Compound & Method & Remark & Barrier to pass through the sheet from where it lands (from above) [eV] & Barrier to pass through the sheet from where it lands (from below) [eV] \\
\hline
lone gold adatom on suspended monolayer 1H-WSe$_{2}$ with one oxygen dopant replacing an Se atom of the upper face & RPBE on r²SCAN+rVV10 geometries & not checked against measurements & 4.86 & 4.93 \\